We ran r²SCAN+rVV10 on Nb2TaHfC2 in P3m1 and found that its DOS within ~0.2 eV of E_F is 0.584 states/eV per atom.
We ran HSEsol on In3ZnPTe4 in P1 and found that its calculated E_g^dir is 1.458 eV.
We ran PBEsol on Li8PoTe3 in Pm-3m and found that its polycrystalline longitudinal sound velocity is 3.580 km/s, its polycrystalline shear wave velocity is 2.140 km/s and its elastic Debye temperature θ_D is 248.6 K.
We ran r2SCAN on chalcopyrite ZnSiP2 (uniaxial strain ε = -3% along [110]) and found that its E_strained − E_unstrained is 8.434 meV atom⁻¹ and its stress along the uniaxial loading direction (positive for tension) is -4.831 GPa.
We ran mBEEF on Ca2VN3 in C2/c and found that its calculated E_g^dir is 1.190 eV.
We ran r2SCAN on Ga3AlS2Te4 in P1 and found that its ΔE_f is -0.58 eV/atom.
When TaLuSe4 in C2/c is calculated with r2SCAN, the ρ_calc is 7.671 g/cm^3, the mean nearest-neighbour (NN) spacing is 2.555 Å, the unit-cell parameter a is 8.103 Å, the unit cell dimension b is 14.05 Å, the c lattice constant is 6.376 Å and the angle β between the conventional lattice vectors a and c is 126.8 °.
We ran r2SCAN on rock-salt MgSe in Fm-3m (-0.75% uniaxial strain along [111]) and found that its volume is 20.3 Å^3/atom.
When Nb3W4Mo in P4/mmm is calculated with PBEsol, the ρ(300 K) is 4.3 μΩ cm.
We ran SevenNet-0+D3(BJ) (machine-learned potential) on ScInGe2O7 in C2 and found that its min. optical phonon freq. at Γ (imag. as negative) is 50.57 cm^-1.
When Co4IrNi3 in C222 is calculated with r2SCAN, the DOS within ~0.4 eV of E_F is 0.850 states/eV per atom, the spin polarization P close to the Fermi level is -59.07 %, the maximum phonon frequency at Γ (simulation cell) is 272.4 cm^-1, the maximum local spin moment is 2.028 μB and the energy relative to the composition-weighted average of IrCo and NiCo in their I41/amd forms is -8.864 meV atom⁻¹.
We ran PBEsol on Ga3PSb2 in I-4m2 and found that its volume is 25.5 Å^3/atom.